Calculated properties

According to r2SCAN+rVV10, the reaction In-O + CH3OH → In-OCH3 + H-O of one molecule with one In-O bond in amorphous In2O3 (at one 2.19 Å bond picked as typical, with the attacked In bonded to 6 O, and the leaving O to 4 In at angles of 97°, 98° and 99° to the bond, in the product) (remark: a learned potential made the glass; other bonds change too; the molecule splits at another bond first; the attacked bond doesn't fully break) has a QTAIM charge of the attacked In center of 1.92 e, a partial charge (Bader) on the leaving O of -1.32 e, an atoms-in-molecules (AIM) net charge of the molecule's oxygen of -1.25 e and an atoms-in-molecules (AIM) net charge of the transferred hydrogen of 0.66 e.